DFT-r2SCAN gives a Zn atom (bonded to 5 O; to 4 O without the defect; 2.66 Å from the defect) at interstitial H (charge -1; as a hydroxyl; nearest metals In at 2.6 Å, In at 2.6 Å, Zn at 2.7 Å, In at 2.8 Å and In at 2.8 Å) in In-Ga-Zn oxide (amorphous, 4:1:1 metal atomic ratio) (remark: such values missed their lab check; a learned potential made the glass; metals trap two of the electrons, and in HSE06 such forms are almost never as stable as charge +1) a ⁶⁷Zn quadrupole coupling constant (C_Q) of 29.6 MHz and an EFG asymmetry parameter η of 0.40.